Task: estimate the HSE06-D3(BJ)//r²SCAN+rVV10 result for the reaction Si(CF3COO)2* + CF3COOH(g) → Si(CF3COO)3* + H* (on O) at a top Si atom (originally bonded to 4 O) on amorphous SiO2 with 1.4 free OH per nm² (1.45 nm² cell) (remark: not checked against measurements; a state may be metastable; another Si also takes a fifth neighbour, which the equation doesn't show; one patch of a glass that a learned potential made; the site is in a strained three-membered ring; the surface is metastable, as it has a lower form).
Answer: reaction energy of the ligand's uptake -0.25 eV

Task: estimate the r²SCAN molecular dynamics result for one impact of a neutral 25 eV Ar atom on silicon (100)-(2×1) with each dimer atom bonded to one hydrogen, after 6.8 per nm² of the hydrogen is replaced by chlorine (incidence along the surface normal, impact parameter 1.95 Å with respect to Cl at height 1.9 Å and 1.23 Å with respect to Si at depth 2.5 Å, surface temperature 0 K, depth counted downward from the top host atom) (remark: one trajectory, not a mean).
Answer: nearest-neighbor distance of the projectile at t = 670.3 fs 3.98 angstrom

Task: estimate the HSE06 ΔSCF on r²SCAN geometries result for N on P's site next to P on In's site in zinc-blende InP in F-43m (charge 0, atom: N with 3 In at 2.12 Å, part of the defect) (remark: such values missed their lab check; one k-point can split like atoms by about 0.3 eV).
Answer: ΔEB(N 1s) relative to N_P (q = 0) -1.38 eV

Q: What does r²SCAN on HSE06 geometries give for W substituting for Hf (W_Hf) in ordered Hf0.5Zr0.5O2 in Pc, #7 (polar orthorhombic phase, Hf and Zr in alternate (001) planes, charge -1, spin 3/2, about C1 symmetry, nucleus: O with 1 Hf at 2.03 Å and 2 Zr at 2.03 to 2.14 Å, 2.8 Å from the atom with the most spin) (remark: in a test radical the isotropic part was over 25% off the all-electron value)?
A: The a_iso(¹⁷O) is -10.4 MHz and the axial component of the ¹⁷O hyperfine tensor, (A∥ − A_iso)/2 is -1.02 MHz.

Task: estimate the HSE result for Br substituting for N (Br_N) in cubic boron nitride in F-43m, #216 (μi = μi(pure element) for every species) (remark: not checked against measurements).
Answer: defect formation energy of the -2 charge state for EF at the valence band edge 27.41 eV

Task: estimate the r²SCAN result for Ni substituting for Al (Ni_Al) in alpha-alumina in R-3c, #167 (M_tot = 2 μ_B at q = -1, M_tot = 1 μ_B at q = -2) (remark: from an extrapolated curve; such barriers missed their lab check, and real ones can be far lower).
Answer: Eb,n (classical, CC diagram, q = -1 before capture) 0.08 eV and non-radiative electron-capture barrier by Marcus theory, starting from charge state -1 0.08 eV

Q: What does LAK with a full core hole on r²SCAN geometries give for an O atom (neighbours Ga at 1.86 Å (which has 5 O), Ga at 1.88 Å (5 O), Ga at 1.91 Å (5 O)) in amorphous In-Ga-Zn oxide (In:Ga:Zn = 1:4:1) (defect-free, quenched sample 7, 1 eV broadening, energy scale calibrated to ZnO's measured peak) (remark: such values missed their lab check; a learned potential made the glass)?
A: The O K-edge XANES onset energy at σ = 0.25 Mb is 532.65 eV, the centroid energy of the O K-edge absorption spectrum between 528 and 548 eV is 539.14 eV, the 1st peak energy in O K-XANES (of 2 peaks) is 535.1 eV and the O K-edge XAS peak position (peak 2 of 2) is 539.4 eV.

Task: estimate the optB88-vdW//rev-vdW-DF2 result for Ti(C6H6)2 adsorbed on Si/Ti-terminated Ti5Si3(0001) (remark: the same calculation in rev-vdW-DF2 missed its lab check on binding energies).
Answer: adsorption Gibbs free energy ΔG_ads(T, p) at T = 200 °C and p = 10 Pa, harmonic approximation -1.09 eV, adsorption Gibbs free energy ΔG_ads(T, p) at T = 300 °C and p = 10 Pa, harmonic approximation -0.79 eV and adsorption Gibbs free energy ΔG_ads(T, p) at T = 400 °C and p = 10 Pa, harmonic approximation -0.49 eV

Task: estimate the r²SCAN+rVV10 result for Ru(10-10) slab, initially bare, with H surface coverage of 13.1 atoms per square nanometre (A = 0.92 nm² per surface cell) (remark: from a provisional projection; r2SCAN+rVV10's magnetism here may be an artefact).
Answer: back-bond strength as mean ICOHP before modification, Ru–Ru bonds that stay intact at surface Ru bonding to 1 added H -1.56 eV and ICOHP_avg,after of retained Ru–Ru back bonds for surface Ru coordinated by 1 added H -1.52 eV

Q: What does PBEsol on rescaled r²SCAN geometries give for an interstitial Br atom (Br_i) in cubic tungsten mononitride in Pm-3m, #221 (most stable site, Br takes a site of N and pushes that atom out, Br next to 3 W and 7 N, host N/W displaced off the lattice sites, Br taken from HBr with release of H2) (remark: not checked against measurements; the lowest interstitial has a host atom off its site, which may take a high barrier to reach; in the undisturbed crystal it would dissolve less, bind to vacancies much more strongly and perhaps move faster; the small cell strains the interstitial, raising its energy)?
A: The solution energy E_sol excluding zero-point energy is 5.39 eV and the energy of solution corrected for zero-point vibrations using r2SCAN frequencies is 5.40 eV.

Q: What does r²SCAN+rVV10 give for the band of the bend of CH bonded to two C and Ir (the 3rd highest in wavenumber of 6 such; one mode per cell) at the reacting site after the step Pt(MeCp)Me3 → Pt(MeCp)Me2* + Me* on bare Ir(111) (1.0 nm² cell) (remark: such values missed their lab check in r2SCAN+rVV10; other bonds also changed, which the equation doesn't show; the product may have lower forms)?
A: The harmonic frequency is 1171 1/cm.

Task: estimate the r²SCAN+rVV10//rev-vdW-DF2 result for the reaction Al(CH3)2Cl2* + RuCl(CO)3* → Ru(CH3)Cl(CO)3* + Al(CH3)Cl2* on Al/Ru-terminated RuAl(110) (remark: this method puts whole depositions too far uphill; a bond is so stretched that an adsorbate may be little more than its pieces; the slab's lower magnetic state isn't used).
Answer: energy of reaction with all species adsorbed separately -0.47 eV

Task: estimate the HISS result for a S–vacancy defect pair (S_O–V_O) in monoclinic gallium oxide (O sites: CN = 3 to Ga, d_avg = 1.91 Å, and CN = 4 to Ga, d_avg = 2.01 Å, M = 0 μB (q = +2), 1 μB (q = +1), metastable at q = +1) (remark: one charge is never the lowest (negative U); from an extrapolated curve; such barriers missed their lab check, and real ones can be far lower).
Answer: Eb,n (classical, CC diagram, q = +2 before capture) 0.06 eV and non-radiative electron-capture barrier by Marcus theory, starting from charge state +2 0.09 eV

Q: What does ωB97M-V/C-PCM//B3LYP-D4 give for the aqueous oxidation of the Si-H bond of Si(OH)-H on an edge of a ten-atom cage cut from silicon and capped with H, as on a (100) face (a cluster model of silicon) by peracetic acid with HF (3 additional explicit water molecules, 1 M preassociated etchant, stepwise oxidation) (remark: this method missed its lab check)?
A: The maximum Gibbs energy rise from the reactants or any minimum to a later transition state at 25 °C is 106.2 kJ/mol and the log10 of the Eyring rate constant per bond (s⁻¹) at 25 °C and 1 M preassociated etchant is -5.8.

Task: estimate the r²SCAN on r²SCAN+rVV10 geometries result for the reaction W-O + H2O → W-OH + H-O of one molecule with one W-O bond in WO3 glass (for one representative 1.94 Å W–O bond, attacked W coordinated by 6 O, leaving O by 2 W, W–O–W angle 121°) (remark: the same calculation in r2SCAN+rVV10 missed its lab check on reaction energies; a learned potential made the glass; other bonds change too; its cells are open ones, with large voids; the search is unsure in glasses with a metal).
Answer: E(product) − E(empty glass) − E(free molecule) 0.39 eV

Q: What does harmonic transition-state theory on rev-vdW-DF2 give for the reaction MoCp2Cl2* + H* → MoCp2Cl* + HCl* on Mo(110) (remark: this method missed its lab check on barriers; an adsorbate's ring lies on the surface, and has nearly left its metal; the barrier may be far too high, as the path may not begin at the reactant's lowest pose; the path's real top is probably higher; probably too high; only an estimate, as no saddle converged)?
A: The log₁₀(k_−1/s⁻¹), reverse step, per site with θ = 1 for each reacting adsorbate, T = 300 °C is -22.0.

Task: estimate the HSE06 on r²SCAN geometries result for Ni on Ga's site at the Ga core of the Lomer edge dislocation in cubic gallium arsenide in F-43m, #216 (Burgers vector 1/2⟨110⟩, line along ⟨110⟩, glide plane (001), core structure: 5/7 ring, one defect per 16.0 Å of line) (remark: not checked against measurements; the crystal between the cell's cores is strongly sheared).
Answer: ground-state charge of the core-segregated defect, Fermi level 47% of the gap above the valence band edge -1 e, most stable charge state in the bulk with the Fermi level 47% of the way up the gap -1 e, charge transition level ε(0/-1) in the bulk, relative to the VBM 0.11 eV and charge transition level ε(-1/-2) in the bulk, relative to the VBM 1.26 eV

Q: What does r²SCAN give for Be substituting for Nb (Be_Nb) in hexagonal niobium nitride in P-6m2, #187?
A: The partial charge on beryllium from Bader analysis is 1.65 e, the magnetic moment on the Be atom is 0.03 Bohr magnetons, the trace of the relaxation volume tensor is -3.1 Å^3, the d_min(Be-N) is 1.81 angstrom and the d_min(Be-Nb) is 2.29 angstrom.

Q: What does RPBE + transition-state theory with a kT/h prefactor give for an O vacancy near the interface of Al2O3 on cation-terminated In0.5Ga0.5As(001) (2.0 Å into the amorphous Al2O3 from interface 1, the upper cation-terminated (001) face of In0.5Ga0.5As against Al2O3, total charge 0, reaction: the O vacancy + H2 → 2 H on its cations) (remark: one path at one site in one model; not checked against measurements)?
A: The log₁₀ of the forward reaction rate (s⁻¹) including zero-point energy at 125 °C is 4.0, the log₁₀ of the forward reaction rate (s⁻¹) including zero-point energy at 400 °C is 7.9, the log10(k_reverse [s⁻¹]) at 125 °C, incl. ZPE is -4.5 and the log10(k_reverse [s⁻¹]) at 400 °C, incl. ZPE is 2.8.

Q: What does HSE06 on r²SCAN+rVV10 geometries give for Al,Y-codoped m-HfO2 (P21/c), 3.12% Al and 3.12% Y per cation site, compensating V_O on 1.56% of O sites (unstressed, disorder represented by a single Hf30AlYO63 quasirandom cell) (remark: not checked against measurements)?
A: The offset of the highest occupied level from that of the polar Pca2_1 phase, aligned at the anions is 0.00 eV and the lowest unoccupied level relative to that of the polar Pca21 phase, aligned at the anions is 0.14 eV.

Task: estimate the r²SCAN+rVV10 result for the reaction O(surface) + Br2(g) → 2 Br(surface) + 1/2 O2(g) on initially bare m-HfO2(-111) after substitution of 6.9 O/nm² by 2 Br per O removed (A = 1.31 nm² per surface cell) (remark: not checked against measurements; a rebuilt layer, which a real surface needn't reach).
Answer: average reaction energy from zero to this coverage 0.74 eV

Task: estimate the r²SCAN+rVV10 result for a surface Mg atom (bonded to 5 O, and to O of the adsorbate; 0.1 Å above the adsorbate-free surface's top heavy atom; one of 4 alike) beside intact adsorbed Si(OEt)4 on bare MgO(100) surface (adsorbate coverage of 0.71 per nm²).
Answer: length of the shortest magnesium–oxygen bond 2.02 angstrom, maximum bond distance r_max(Mg–O) 2.22 angstrom and surface–adsorbate Mg–O bond length 2.17 angstrom

Task: estimate the PBEsol ΔSCF on HSE06 geometries result for an N atom (bonded to 3 Ga at 1.85 to 1.86 Å; 0.0 Å from the defect's centre; 1.1 Å into the GaN from the interface at the N face (000-1) of GaN) at an N dangling bond (backed by three Ga) (charge -1; 1.1 Å into the GaN from the interface at the N face (000-1) of GaN) in a stack of Al2SiO5 film on the GaN(0001) substrate (remark: atoms' shifts narrowly missed their lab check; one small model of the interface).
Answer: N 1s binding energy shift with respect to the same atom without the defect -2.43 eV, initial-state contribution to the N 1s core-level shift relative to the same atom without the defect -1.94 eV and final-state contribution to the N 1s core-level shift relative to the same atom without the defect -0.49 eV

Q: What does ωB97X-D3(BJ) give for gaseous NbCl5(thf)⁺ (doublet, cation of: pentachloro(tetrahydrofuran)niobium)?
A: The zero-point energy EZP is 3.473 eV.